First-principles data

compound & symmetry & system & theory & remark & result \\
\hline
O12P4Sn & #60 & - & r²SCAN & - & net magnetic moment 0.00 μB/atom \\
spinel HgIn2S4 & - & (100) facet & r²SCAN & may be polar & surface energy 0.51 J/m2 \\
In7S48Sb25 & #8 & NM calculation & HSE06+D3 & - & volume 24.4 Å³/atom \\
LuNaTe2 & #166 & - & r2SCAN+rVV10 & - & density 6.26 g/cm³; energy above competing phases -108 meV/atom; cohesive energy 4.17 eV/atom \\